WMoS3Se (space group P3m1), neutral S-on-Se antisite, 24-atom cell, from the pure elements by rev-vdW-DF2 (remark: doubtful: it includes the strain energy of another functional's geometry) → formation energy -0.65 eV
Lu (space group P63/mmc), (11-20) surface, 10.5 Å film by PBE → density of states within about 0.2 eV of the Fermi level 1.844 states/eV per atom